First-principles data

α-O₅V₂ in Pmmn was studied in r2SCAN+rVV10, where its static dielectric constant equals 18. When it is measured, the static permittivity is 14.
Within r2SCAN+rVV10, NbO2(ClO2) in P21 is found to have a static dielectric constant of 36.